formula	space group	theory	mixing enthalpy with respect to Fm-3m K2Te and Fm-3m Na2Te [meV atom⁻¹]
KNaTe	F-43m	SCAN	49.01